| Formula | Symmetry | System | Theory | Result |
|---|---|---|---|---|
| KIF2 | P63/mmc | +3% biaxial strain in the (10-10) plane, other dimensions held | PET-MAD-S 1.6 (machine-learned potential) | energy relative to the unstrained cell 6.053 meV/atom; mean in-plane stress, positive in tension 1.157 GPa |
| La4Ni4As2SbP | Imm2 | - | r2SCAN meta-GGA | mean distance from Sb to its 3 nearest neighbours 2.547 Å |
| Al5PSb4 | I-4 | -1.2% biaxial strain in the (001) plane | GGA-PBEsol | volume 26.9 Å³/atom |
| hexagonal In$_{3}$Ag$_{4}$Sn | P-6m2 | - | GGA-PBEsol | energy of formation 0.06 eV/atom |